Calculated properties

Calculations on BaCaBiAsO6 in R3 with DFT-PBEsol (remark: without LO-TO splitting) yield a highest-frequency Γ mode without LO–TO splitting of 650 1/cm. With r²SCAN+SOC, we obtain for FrCdCl3 in Pm-3m (+2.25% shear strain between [110] and [001]) a calculated E_g^dir of 2.657 eV.